DFT results

* orthorhombic Tm$_{2}$CrS$_{4}$ (Pca2$_{1}$, orthorhombic): r2SCAN density of states effective mass for electrons 0.74 m_e, effective DOS N$_{c}$ (T = 300 K) 1.6e+19 cm^-3, energy of the next same-spin conduction band above the lowest conduction band 0.14 eV, hole effective mass m$_{p}$* 2.6 m_e, m*$_{DOS}$,h 2.6 m_e, VB effective density of states at 300 K 1.1e+20 cm^-3
* monoclinic Ag$_{3}$TaI$_{2}$F$_{6}$ (C2/m, monoclinic): r2SCAN density of states effective mass for electrons 0.49 m_e, effective DOS N$_{c}$ (T = 300 K) 8.6e+18 cm^-3, energy of the next conduction band above the lowest one 0.67 eV, hole effective mass m$_{p}$* 1.1 m_e, m*$_{DOS}$,h 1.5 m_e, VB effective density of states at 300 K 4.8e+19 cm^-3